At the r²SCAN on HSE06 geometries level, Na replacing In (NaIn) in cubic diindium trioxide (charge -1, spin 1/2, on the In site with 6 O at a mean 2.18 Å, about C1 symmetry, nucleus: In with 6 O at 2.13 to 2.25 Å, 2.22 Å from the atom with the most spin) (remark: this charge is never the stable one; the isotropic part lacks core polarization) shows an isotropic ¹¹⁵In hyperfine coupling a of -77.2 MHz and an axial ¹¹⁵In hyperfine coupling b (A∥ = a + 2b) of -2.59 MHz.